Within r2SCAN+rVV10, a Si dangling bond (backed by three Si, a centre of the Pb family) near the interface of SiO₂ on biaxially strained Si₀.₇₅Ge₀.₂₅(110) (in-plane lattice constant of Si) (0.7 Å into the Si0.75Ge0.25 from interface 2, total charge 0, reaction: Si-H + HF → Si-F + H2) (remark: one path at one site in one model; an end point may not be fully relaxed; not checked against measurements) is found to have an initial-state energy EIS referenced to the isolated neutral passivated dangling bond and HF(g) of 0.32 eV, an energy of the activated complex (ref. charge-neutral passivated site alone and free HF) of 1.63 eV and a ΔE of reaction, isolated reactants to isolated products of -0.86 eV.